{"formula": "LaPd₂Ag₃", "sg": "P6/mmm, No. 191", "xc": "r2SCAN", "mean Bader effective charge Q_B of La [e]": 1.64, "mean Bader effective charge Q_B of Pd [e]": -0.53, "mean Bader effective charge Q_B of Ag [e]": -0.19}
{"formula": "Sn₃AsP₂", "sg": "I4/mmm, No. 139", "xc": "r2SCAN", "mean Bader effective charge Q_B of Sn [e]": 0.86, "mean Bader effective charge Q_B of As [e]": -0.74, "mean Bader effective charge Q_B of P [e]": -0.92}
{"formula": "FeTi₄(PO₄)₆", "sg": "P1̄, No. 2", "xc": "r2SCAN+U", "mean Bader effective charge Q_B of Fe [e]": 1.58, "mean Bader effective charge Q_B of Ti [e]": 2.51, "mean Bader effective charge Q_B of P [e]": 3.91, "mean Bader effective charge Q_B of O [e]": -1.46}
{"formula": "Mg₅TiZn₆", "sg": "Cmmm, No. 65", "xc": "r2SCAN", "mean Bader effective charge Q_B of Mg [e]": 1.55, "mean Bader effective charge Q_B of Ti [e]": 1.10, "mean Bader effective charge Q_B of Zn [e]": -1.47}